DFT results

| Crystal | Symmetry | System | Functional | Result |
|---|---|---|---|---|
| Y5PdCu4 | P4/mmm, No. 123 | - | HISS | density of states within about 0.2 eV of the Fermi level 0.490 states/eV per atom |
| BaC2 | C2/c, No. 15 | Cs dopant on a Ba site, doped with 25% cesium | r2SCAN | lattice constant a 8.169 Å; lattice constant b 4.608 Å; lattice constant c 8.597 Å; mean distance from the doped site to its 8 nearest neighbours 3.462 Å; change in volume per atom 6.741 % |